Calculated properties

compound	symmetry	system	functional	net magnetic moment [μB/atom]	expt.
Mo$_{3}$Fe$_{3}$Sn$_{2}$	Amm2	[001] axis strained uniaxially by +1.2%	PBE	0.90	-
manganous bromide (MnBr$_{2}$)	-	nanosheet, lattice parameters set to FeBr$_{2}$ values	LDA	1.67	-
FePtB$_{2}$	I$\bar{4}$m2	-	revPBE	0.20	-
L12 Pd$_{3}$Fe	-	-	LDA	1.05	saturation moment per atom = 1.1 μB (Cu3Au type, atomically ordered, low temperature)